Calculated properties

At the r2SCAN level, Cu at an interstitial site (Cuᵢ) in diamond cubic Si (remark: may be far off, from a poor partition) shows a Bader charge on Cu for defect charge state q = +1 of 0.21 e and a Bader charge on Cu for defect charge state q = 0 of 0.06 e. According to r2SCAN with HSE06 band edges, Fe replacing Y (FeY) in Al₃YN₄ (#8) (an ordered alloy, in the growth that favours it most, with chemical potentials relative to the elements of 0 eV for Fe and -2.89 eV for Y) (remark: the host itself is unstable; the chemical potentials are unsure; not checked against measurements) has a formation energy at the VBM for charge state +2 of -2.61 eV, a formation energy at the VBM for charge state +1 of -2.13 eV, a formation energy at the VBM for charge state 0 of -1.01 eV, a formation energy at the VBM for charge state -1 of 2.21 eV, a formation energy at the VBM for charge state -2 of 6.71 eV and a formation energy for E_F in the middle of the band gap of -1.01 eV. According to rev-vdW-DF2//r2SCAN+rVV10, the reaction O-H* + O-AlMeCl* → (O)2AlCl* + CH4 (later ligand exchange; following O-H* + AlMe2Cl → O-AlMeCl* + CH4; the grafted Al is bonded to one O and two OH of the surface) on hydroxylated (0001) surface of α-Al₂O₃ with a bridging OH density of 15.3 nm⁻² (1.37 nm² cell) (remark: not checked against measurements) has an energy of reaction to the separated products of -1.28 eV, a reaction energy ΔE before by-product desorption, products adsorbed of -1.45 eV and a desorption energy E_des (gaseous product) of 0.17 eV. According to r2SCAN, Cl substituting for Ru at the Σ9 (221)[1-10] symmetric tilt grain boundary in CsCl-type RuAl (3.75 solute atoms per nm²) (remark: the solute changed the boundary's structure) has a minimum Cl-Al internuclear distance of 2.45 Å, a minimum Cl-Ru internuclear distance of 2.47 Å, a Bader charge of the Cl solute of -0.84 e and an expansion normal to the boundary relative to the clean boundary of 0.33 Å. At the LC-ωPBE-D3(BJ)/SMD//B3LYP-D4 level, the aqueous cleavage of the Si-Si bond of Si(OH)3-SiH3 (a cluster model of silicon) by F⁻ with NH4⁺ (3 further explicit waters, etchant at 1 mol/L, its parts already together, associative path) (remark: this method missed its lab check; the change with temperature is unreliable) shows a per-bond log10 TST rate (rate in s⁻¹) for 1 M preassociated etchant at T = 80 °C of 0.3. At the PBEsol ΔSCF on r2SCAN+rVV10 geometries level, a Si atom (in Cl3Si; bonded to 3 Cl, and to O of the surface) of the adsorbed product of the step O-SiMe3* + SiCl4 → O-SiCl3* + SiMe3Cl (earlier: SiMe3(NMe2) binds at O-H and loses NMe2 as HNMe2) on α-cristobalite SiO2(101) with 4.9 single silanols per nm² (coverage 0.61 per nm²) (remark: not checked against measurements; the product may have lower forms) shows a ΔBE(Si 2p3/2) vs. gas-phase SiCl₄ (reference Si bonded to 4 Cl) of -0.66 eV. According to RPBE//rev-vdW-DF2, CH₂N(ads) → HCN(ads) + H(ads) on Ni-terminated δ-Ni₂Si(100) (axes b < a < c) has an activation barrier relative to the adsorbed reactant of 0.78 eV. According to r2SCAN with HSE06 band edges, In replacing Sc (InSc) in cubic Sc₂O₃ (on the 8a site with 6 O neighbours at a mean 2.12 Å) (remark: the host's gap may be too narrow) has a trap level E_t − E_v (0/2-) of 5.18 eV and a trap depth E_c − E_t (0/2-) of 0.51 eV.